- monoclinic CdCuGaS3 (No. 8), Ca dopant on a Ga site (Ca(Ga)): the study of a defect (r2SCAN, along one configuration coordinate) FWHM of the defect emission band at 300 K 0.20 eV
- L21 Co2CrGa: DFT-r2SCAN ρ_calc 8.71 g/cm³, E_compound − E_competing phases 35 meV per atom, E_coh per atom 4.00 eV per atom, DOS(EF) 0.50 per eV per atom
- Ba4GeAs4 (P-43n), (110) surface: DFT-r2SCAN surface energy per unit area 0.78 J/m2
- orthorhombic Ge3La (No. 63): r2SCAN+rVV10 ρ_calc 6.46 g/cm³, E_compound − E_competing phases 72 meV per atom, E_coh per atom 4.62 eV per atom, DOS(EF) 0.33 per eV per atom
- hexagonal Er2FeIr3 (No. 194), (0001) slab: DFT-r2SCAN surface energy per unit area 2.07 J/m2
- Sc3ZrN3 (I-43m), (100) surface: DFT-r2SCAN (remark: on (100), next to Sc and Zr) adsorption energy ΔE_ads of H2 dissociated into neighboring fragments, calculated with r2SCAN -1.46 eV
- tetragonal Ni2Si2Th (No. 139), (001) slab, no spin: DFT-r2SCAN surface energy per unit area 1.91 J/m2
- tetragonal Al3LaPt (No. 107), (103) slab: DFT-r2SCAN surface energy per unit area 1.41 J/m2
- rhombohedral HOY (No. 166): vdW-DF3-opt2 ΔEf -2.44 eV per atom
- Zr2TlC (P63/mmc): DFT-r2SCAN elongation of the equilibrium morphology 1.04, ECS flatness 1, Wulff area fraction of the main facet family 46 %, area-weighted mean surface energy from the Wulff construction 1.76 J/m2, formation energy at a particle size of 5 nm -0.492 eV per atom, particle sphericity from the Wulff construction 0.93
- Ba2GdNbO6 (I4/m): DFT-r2SCAN (remark: the magnetic order is undecided) largest atomic magnetic moment 6.84 μB, saturation magnetization 0.53 T, energy of the lowest non-ferromagnetic order relative to the ferromagnetic state 0.0 meV per magnetic atom
- monoclinic H4Sn (No. 15): rev-vdW-DF2 ρ_calc 2.56 g/cm³, E_compound − E_competing phases 276 meV per atom
- tetragonal GeIn2MgN4 (No. 121): DFT-r2SCAN ΔEf -0.38 eV per atom
- tetragonal Nb5W3 (No. 123), (001) slab: DFT-r2SCAN surface energy per unit area 2.60 J/m2
- tetragonal N5Ti4 (No. 87), (001) slab: DFT-r2SCAN (remark: on (001), O next to Ti, H to N and Ti) dissociation barrier of adsorbed H2O (r2SCAN) 0.27 eV, r2SCAN saddle-point energy for H2O dissociation -0.514 eV
- Ta2Mo (I4/mmm), (102) surface: r2SCAN+rVV10 surface energy per unit area 3.29 J/m2